{"formula": "AgIrPt₄Al₈", "sg": "P2/m", "xc": "optPBE-vdW", "near-Fermi-level density of states (DOS, window half-width ≈ 0.4 eV) [states/eV per atom]": 0.277}
{"formula": "Sn2Zr2Se7Te", "sg": "Pm", "xc": "r2SCAN+D3(BJ)", "near-Fermi-level density of states (DOS, window half-width ≈ 0.4 eV) [states/eV per atom]": 0.212}
{"formula": "Ni5Bi3In4", "sg": "P3m1", "xc": "DFT-PBEsol", "near-Fermi-level density of states (DOS, window half-width ≈ 0.4 eV) [states/eV per atom]": 0.657}
{"formula": "Mo₃Co₄Ni₅", "sg": "P4/mmm", "xc": "DFT (LDA)", "near-Fermi-level density of states (DOS, window half-width ≈ 0.4 eV) [states/eV per atom]": 1.298}
{"formula": "orthorhombic MnCoSi", "sg": "Pnma", "case": "+3% (001) biaxial strain, out-of-plane dimension fixed", "xc": "DFT-PBEsol", "near-Fermi-level density of states (DOS, window half-width ≈ 0.4 eV) [states/eV per atom]": 0.649, "spin polarization near EF [%]": -25.70, "largest atomic spin magnetic moment [Bohr magnetons]": 2.883, "strain energy [meV per atom]": 22.96, "average of the two in-plane principal stresses (tension taken as positive) [GPa]": 10.22, "measured": "unstrained MnCoSi (TiNiSi type, Pnma): ordered moment = 3 μB (for Mn, approximate)"}
{"formula": "V₂Mo₂Se₃Te₅", "sg": "Cm", "case": "at 8 GPa", "xc": "rev-vdW-DF2", "near-Fermi-level density of states (DOS, window half-width ≈ 0.4 eV) [states/eV per atom]": 0.620}
{"formula": "CdCrRh₄Ga₂", "sg": "P4/mmm", "xc": "HISS", "remark": "doubtful: the average over energy may be far from the value at the Fermi level itself, and can even change the other way", "near-Fermi-level density of states (DOS, window half-width ≈ 0.4 eV) [states/eV per atom]": 0.214}
{"formula": "TiNi₃Si₂", "sg": "C2/m", "case": "fixed ZrNi₃Si₂ cell", "xc": "HISS", "near-Fermi-level density of states (DOS, window half-width ≈ 0.4 eV) [states/eV per atom]": 0.396}
{"formula": "CoNi₃Si₈", "sg": "Cmmm", "case": "+1.5% biaxial strain parallel to (010)", "xc": "LAK", "near-Fermi-level density of states (DOS, window half-width ≈ 0.4 eV) [states/eV per atom]": 0.158}
{"formula": "Fe₂TiO₄ (ferrous orthotitanate)", "sg": "Fd-3m", "xc": "DFT-PBEsol", "near-Fermi-level density of states (DOS, window half-width ≈ 0.4 eV) [states/eV per atom]": 0.486, "spin polarization near EF [%]": -99.50, "largest atomic spin magnetic moment [Bohr magnetons]": 3.532, "measured": "Fe2TiO4 (phase not stated): ordered moment = 4.2 μB (for Fe, 4.2 K)"}
{"formula": "HfZrTi₂Te₈", "sg": "P2/m", "case": "-1.5% uniaxial deformation along [100]", "xc": "HSE06+D3(BJ)", "near-Fermi-level density of states (DOS, window half-width ≈ 0.4 eV) [states/eV per atom]": 0.247}
{"formula": "NbCrTi₄Si₂C₈", "sg": "Pm", "xc": "DFT-r2SCAN", "near-Fermi-level density of states (DOS, window half-width ≈ 0.4 eV) [states/eV per atom]": 0.209, "spin polarization near EF [%]": 29.46}
{"formula": "Sr₃In₂O₄Te₂", "sg": "R-3m", "case": "at 1.5 GPa", "xc": "r2SCAN+D3(BJ)", "remark": "doubtful: it relaxed to a cell whose proportions differ from the given one's by over 8%", "near-Fermi-level density of states (DOS, window half-width ≈ 0.4 eV) [states/eV per atom]": 0.222}
{"formula": "ReSnTeS₂Se", "sg": "Cm", "case": "+3% (010) biaxial strain, out-of-plane dimension fixed", "xc": "DFT-PBEsol", "near-Fermi-level density of states (DOS, window half-width ≈ 0.4 eV) [states/eV per atom]": 0.422, "strain energy [meV per atom]": 10.65, "average of the two in-plane principal stresses (tension taken as positive) [GPa]": 2.254}
{"formula": "Ti₃GeN₂", "sg": "P6₃/mmc", "case": "-0.75% biaxial strain parallel to (11-20)", "xc": "DFT-r2SCAN", "near-Fermi-level density of states (DOS, window half-width ≈ 0.4 eV) [states/eV per atom]": 0.437, "strain energy [meV per atom]": 1.783, "average of the two in-plane principal stresses (tension taken as positive) [GPa]": -3.180}
{"formula": "CoPt2Ni8", "sg": "C2/m", "case": "+1% biaxial strain in the (010) plane", "xc": "vdW-DF-cx", "near-Fermi-level density of states (DOS, window half-width ≈ 0.4 eV) [states/eV per atom]": 1.418, "spin polarization near EF [%]": -55.95, "largest atomic spin magnetic moment [Bohr magnetons]": 1.791}
{"formula": "Cu₄PbSiS₄Se₂", "sg": "Cm", "case": "-3.6% (001) biaxial strain, out-of-plane dimension fixed", "xc": "DFT-PBEsol", "near-Fermi-level density of states (DOS, window half-width ≈ 0.4 eV) [states/eV per atom]": 0.280, "strain energy [meV per atom]": 28.19, "average of the two in-plane principal stresses (tension taken as positive) [GPa]": -6.904}
{"formula": "HfTi2Si3", "sg": "C2", "xc": "HSE12s+SOC", "near-Fermi-level density of states (DOS, window half-width ≈ 0.4 eV) [states/eV per atom]": 0.309}
{"formula": "MgLaIrGe2", "sg": "C2", "xc": "optPBE-vdW", "near-Fermi-level density of states (DOS, window half-width ≈ 0.4 eV) [states/eV per atom]": 0.451}
{"formula": "BaPt₄O₈", "sg": "R-3m", "xc": "DFT-HSE06", "remark": "doubtful: a missing or small moment may come from starting with too little spin, or none", "near-Fermi-level density of states (DOS, window half-width ≈ 0.4 eV) [states/eV per atom]": 0.402}
{"formula": "TiWRu₃Co₂Ni", "sg": "I2₁2₁2₁", "case": "at 4 GPa", "xc": "vdW-DF-cx", "near-Fermi-level density of states (DOS, window half-width ≈ 0.4 eV) [states/eV per atom]": 0.990}
{"formula": "Ca₃Au₂Zn₂Sb₄", "sg": "P-3m1", "case": "+1.2% biaxial strain parallel to (0001)", "xc": "DFT-r2SCAN", "near-Fermi-level density of states (DOS, window half-width ≈ 0.4 eV) [states/eV per atom]": 0.094, "strain energy [meV per atom]": 3.373, "average of the two in-plane principal stresses (tension taken as positive) [GPa]": 1.750}
{"formula": "Ca₃TiAl₂O₉", "sg": "P-3m1", "xc": "DFT (LDA)", "near-Fermi-level density of states (DOS, window half-width ≈ 0.4 eV) [states/eV per atom]": 0.469}
{"formula": "Rh2Al3In3", "sg": "Pmc21", "case": "at 6 GPa", "xc": "SCAN", "near-Fermi-level density of states (DOS, window half-width ≈ 0.4 eV) [states/eV per atom]": 0.330}
{"formula": "W₂Re₃S₆Se₄", "sg": "Cm", "case": "at 4 GPa", "xc": "r2SCAN+D3(BJ)", "near-Fermi-level density of states (DOS, window half-width ≈ 0.4 eV) [states/eV per atom]": 0.291}
{"formula": "Ni₆Al₅Si", "sg": "Cmmm", "xc": "WC", "near-Fermi-level density of states (DOS, window half-width ≈ 0.4 eV) [states/eV per atom]": 0.388}
{"formula": "W4Te7S", "sg": "Pm", "case": "+1.5% biaxial strain in the (001) plane", "xc": "rVV10", "near-Fermi-level density of states (DOS, window half-width ≈ 0.4 eV) [states/eV per atom]": 0.323, "strain energy [meV per atom]": 5.601, "average of the two in-plane principal stresses (tension taken as positive) [GPa]": 2.160}
{"formula": "Hf3Bi2Sb", "sg": "Cmcm", "xc": "DFT-PBEsol", "near-Fermi-level density of states (DOS, window half-width ≈ 0.4 eV) [states/eV per atom]": 0.497, "Voigt–Reuss–Hill shear modulus [GPa]": 60.23, "VRH Young's modulus [GPa]": 151.3, "polycrystalline Poisson's ratio ν (Hill average)": 0.256, "speed of sound (longitudinal, polycrystalline) [km s⁻¹]": 3.796, "transverse sound velocity vt of the polycrystalline aggregate [km s⁻¹]": 2.173}
{"formula": "Co₉AgCu₂", "sg": "P-1", "case": "-0.5% biaxial strain parallel to (001)", "xc": "DFT-r2SCAN", "near-Fermi-level density of states (DOS, window half-width ≈ 0.4 eV) [states/eV per atom]": 0.825, "spin polarization near EF [%]": -69.39, "largest atomic spin magnetic moment [Bohr magnetons]": 1.936}
{"formula": "Sn₄SbAs₂", "sg": "Fmm2", "xc": "DFT-PBEsol", "near-Fermi-level density of states (DOS, window half-width ≈ 0.4 eV) [states/eV per atom]": 0.362}
{"formula": "HfZr₇C₄N", "sg": "R3m", "xc": "DFT (LDA)", "near-Fermi-level density of states (DOS, window half-width ≈ 0.4 eV) [states/eV per atom]": 0.392}
{"formula": "Mn₂B (dimanganese boride)", "sg": "Fddd", "case": "+3% biaxial strain parallel to (100)", "xc": "DFT-r2SCAN", "near-Fermi-level density of states (DOS, window half-width ≈ 0.4 eV) [states/eV per atom]": 1.043, "strain energy [meV per atom]": 31.44, "average of the two in-plane principal stresses (tension taken as positive) [GPa]": 18.59}